Computed values

| compound | space group | theory | remark | result |
|---|---|---|---|---|
| monoclinic O4 Rb1 Ta1 Tl2 | Cm | PBEsol | - | hole mass (harmonic mean over directions) 1.303 m_e |
| hexagonal Cs1 P1 Zn1 | P-6m2 | PBEsol | - | hole mass (harmonic mean over directions) 0.241 m_e; shear modulus (Hill average) 25.14 GPa; Young's modulus (Hill average) 61.95 GPa; elastic constant C11 99.62 GPa; elastic constant C12 30.37 GPa |
| Na2CaCd2Te4 | C2/m | r2SCAN | - | hole mass (harmonic mean over directions) 0.492 m_e |
| rhombohedral C2 Cs2 Mg1 O6 | R-3m | vdW-DF3-opt2 | - | hole mass (harmonic mean over directions) 1.937 m_e |
| RbK2LaBr6 | R3 | PBEsol | doubtful | hole mass (harmonic mean over directions) 7.877 m_e |
| SrYAuSe3 | Cmcm | r²SCAN-L | - | hole mass (harmonic mean over directions) 0.447 m_e |
| monoclinic Pb1 Rb2 S4 Th1 | P2/m | r²SCAN+SOC | - | hole mass (harmonic mean over directions) 0.623 m_e |
| monoclinic Cu2 S1 Si1 Te3 Zn1 | Cm | optB88-vdW | doubtful: the gap is so narrow that the bands may be inverted | hole mass (harmonic mean over directions) 0.145 m_e |
| rhombohedral Al1 Ga1 Mg3 Se6 | R3m | OFR2 | doubtful: the gap is so narrow that the bands may be inverted | hole mass (harmonic mean over directions) 0.379 m_e |
| rhombohedral Ba2 Ca1 O8 Ta2 | R-3m | r2SCAN | doubtful | hole mass (harmonic mean over directions) 2.919 m_e |
| trigonal As1 Cl1 S1 | P3m1 | MVS | - | hole mass (harmonic mean over directions) 1.221 m_e |
| trigonal Na1 Rh1 Te2 | P-3m1 | LAK | - | hole mass (harmonic mean over directions) 0.615 m_e |